- Hg3Cd4O6(OH)Cl (space group P2/m): HSE06 hybrid DFT calculated band gap 2.22 eV